organosilicate glass (SiCOH) with two methyl groups to three Si (modelled as Si27C18O45H54), one NO molecule, at one cell's bottleneck, centred 1.71 Å from the nearest atom of the undisturbed glass, closest contact O to H 2.52 Å / PBE0-D3(BJ) on r²SCAN+rVV10 geometries (remark: not checked against measurements; the glass is a bond-switching model; the search can miss sites where the gas takes an electron or reacts; what the saddle joins is unconfirmed; the top is approximate, as no saddle converged) / barrier to permeation (highest point of the easiest path through the glass, relative to the free gas): 0.12 eV / barrier to diffusion (highest point of the easiest path through the glass, relative to the lowest site): 0.35 eV
reduced-density amorphous SiO2, one Xe atom, passing through a ring of 10 Si and 10 O at one periodic cell's bottleneck, centred 2.88 Å from the nearest atom of the undisturbed structure, closest contact 3.08 Å between Xe of the gas and O of the glass / r²SCAN+rVV10 (remark: not checked against measurements; the glass is a bond-switching model; the top is approximate, as no saddle converged) / barrier to permeation (highest point of the easiest path through the glass, relative to the free gas): 0.23 eV / barrier to diffusion (highest point of the easiest path through the glass, relative to the lowest site): 0.59 eV / zero-point correction to the barrier to permeation: 0.01 eV
H12Si108 model of a-Si:H with 10% H, one N2 molecule, at the bottleneck of one cell, 11-membered Si ring, centered 1.28 Å from the nearest atom of the unperturbed glass, shortest contact N–H 2.22 Å / r²SCAN+rVV10 (remark: not checked against measurements; a learned potential made the glass; for the intact gas, which may also react with the glass; the gas is partly an ion, which semilocal DFT favours) / barrier to permeation (highest point of the easiest path through the glass, relative to the free gas): 2.55 eV / barrier to diffusion (highest point of the easiest path through the glass, relative to the lowest site): 2.12 eV / zero-point correction to the barrier to permeation: 0.05 eV
bridged organosilica glass (SiCOH) with 25% CH2 and 75% O bridges (simulated as Si32C16O48H32), one Kr atom, in the ring of 11 Si, 3 C and 8 O atoms forming one cell's bottleneck, centered 0.95 Å from the closest atom of the undeformed glass, with a closest contact of 2.43 Å between Kr and H / rev-vdW-DF2 on r²SCAN+rVV10 geometries (remark: not checked against measurements; the glass is a bond-switching model) / barrier to permeation (highest point of the easiest path through the glass, relative to the free gas): 1.63 eV / barrier to diffusion (highest point of the easiest path through the glass, relative to the lowest site): 1.94 eV